Sn2TaZrSe8 [P2/m, No. 10], neutral native Zr interstitial (Zr_{i}), 36-atom cell | HISS | near-Fermi-level density of states (DOS, window half-width ≈ 0.4 eV) 0.257 states/eV per atom
Sn3ZnPt4Ca2 [C222, No. 21], substitutional In on the Sn site (InSn) (4-fold site), 1 in 9 | DFT-PBEsol | unit-cell edge length a 5.921 Å | unit cell dimension b 5.937 Å | c 11.72 Å | mean dopant–neighbour distance over the 4 closest atoms 2.678 Å
Si2GeSn [Pmm2], Sb substituting for Sn (next to 2 Ge and 2 Sn), 1 in 8 | DFT (LDA) | near-Fermi-level density of states (DOS, window half-width ≈ 0.4 eV) 0.176 states/eV per atom
K2CsCl3 [Immm, No. 71], (010) surface plane, 6.6 Å film | optPBE-vdW (remark: doubtful: it includes the strain energy of another functional's geometry) | surface energy per unit area 0.18 J/m2
In2AuNi5 [I4/mmm, No. 139] | PET-OMat-S (machine-learned potential) | V/N 14.0 Å3/atom
Mo2CrCN2 [P-6m2, No. 187] | DFT-PBEsol | near-Fermi-level density of states (DOS, window half-width ≈ 0.2 eV) 0.557 states/eV per atom | G_H 226.9 GPa | VRH-averaged elastic modulus E 566.4 GPa | elastic stiffness constant C11 680.0 GPa | elastic stiffness constant C12 195.3 GPa | elastic stiffness constant C13 189.9 GPa
Y2RbCsSe4 [P-6m2, No. 187], (11-20) surface plane, 6.3 Å film | DFT-r2SCAN | IP 4.14 eV
Ru3V, (111)-oriented slab, about 9 Å thick, with Ir for the outermost Ru | MS-B86bl | work function φ 4.98 eV
PtZn3 [Pmmn] | DFT-PBEsol | formation energy -0.38 eV atom⁻¹
Pd5V [Cmmm, No. 65], (100) surface plane, 5.8 Å film | DFT-r2SCAN (remark: doubtful) | near-E_F spin polarization 39.65 %
ZrPtZnIn [F-43m] | DFT-r2SCAN | formation energy -0.63 eV atom⁻¹
hexagonal ZrO | r2SCAN-L | calculated band-gap energy 0.00 eV
BiPtAs [P2_13, No. 198] | DFT-HSE06 | calculated band-gap energy 0.00 eV
Pt2FeTi [I4/mmm, No. 139] | EAM (force field) | compression modulus 221 GPa
Sc2Pt2Ga [Immm] | DFT-PBEsol | near-Fermi-level density of states (DOS, window half-width ≈ 0.2 eV) 0.627 states/eV per atom | G_H 44.03 GPa | VRH-averaged elastic modulus E 119.7 GPa | Poisson's ratio (Voigt–Reuss–Hill average) 0.359 | aggregate compressional wave velocity V_P 4.419 km s⁻¹ | v_t (polycrystal) 2.072 km s⁻¹
GeS [Amm2, No. 38], substitutional Sb on the Ge site (SbGe) (4-fold site), 1 in 12 | rVV10 | substitutional energy 0.54 eV
CePdSb [P63/mmc] | DFT-PBEsol | lowest zone-centre optic mode frequency (negative when imaginary) -58.28 cm-1
orthorhombic Cu2GeSe3 [Imm2], Bi substituting for Se (next to 3 Cu and 1 Ge), 1 in 15 | DFT-PBEsol (remark: doubtful: it relaxed to a cell whose proportions differ from the given one's by over 8%) | near-Fermi-level density of states (DOS, window half-width ≈ 0.4 eV) 0.267 states/eV per atom
Sn2Pd2La [C2/m, No. 12] | DFT-HSE06 | calculated band-gap energy 0.00 eV
Ni4PdFe [C2/m, No. 12], (100) surface plane, 7.5 Å film | DFT-PBEsol | work function φ 4.57 eV
Ca4AsP7 [Cm, No. 8] | DFT-r2SCAN (remark: doubtful: the cell and its end members may not have kept one structure) | mixing energy relative to CaAs2 and CaP2 in the P21/m structure 1.453 meV/atom
Rh3Bi2S2 [I213], neutral S-on-Rh antisite, 28-atom cell | DFT-r2SCAN | near-Fermi-level density of states (DOS, window half-width ≈ 0.4 eV) 0.441 states/eV per atom
Bi2GaHf6 [P-62m, No. 189] | DFT-HSE06 (remark: doubtful: it includes the strain energy of another functional's geometry) | formation energy -0.37 eV atom⁻¹
W4VTa [P4/mmm, No. 123], (110) surface plane, 8.9 Å film | r2SCAN+SOC (remark: doubtful: it includes the strain energy of another functional's geometry) | surface energy per unit area 3.29 J/m2